Crystal & Case & Theory & Remark & Result \\
\hline
bare Mo(110) & reaction Mo(CO)6 → Mo(CO)5* + CO* at a full inhibitor layer of methanethiol (bound by MeSH → CH3S* + ½ H2; 7.8 per nm²), less one molecule per cell,, 1.54 nm² cell & rev-vdW-DF2//r²SCAN+rVV10 & not checked against measurements; from a constrained structure, not a true saddle; other bonds change too; the inhibitors move aside, over an unknown barrier & ΔE‡ relative to the separated reactants 1.49 eV; reaction barrier from the adsorbed state 1.82 eV; shift of the transition-state energy by the inhibitor, inhibited less uninhibited surface, each at its best site 6.11 eV \\
amorphous HfO$_{2}$ surface bearing 6.7 OH groups per nm² & reaction [CH3S]* + HfCp(NMe2)3 → NMe2* + [CH3S]Hf(C5H5)(NMe2)2 (HfCp(NMe2)3 = (cyclopentadienyl)tris(dimethylamido)hafnium) at a full inhibitor layer of methanethiol (bound by MeSH + OH* → CH3S* + H2O; 3.3 per nm²), less one molecule per cell,, 1.19 nm² supercell & HSE06-D3(BJ)//r²SCAN+rVV10 & not checked against measurements; one patch of a glass that a learned potential made & ΔE‡ relative to the separated reactants -0.24 eV; reaction barrier from the adsorbed state 1.26 eV; ΔE$_{rxn}$ (separated reactants → adsorbed products) -1.09 eV; ΔE$_{r}$ for non-interacting reactants going to non-interacting products 0.20 eV \\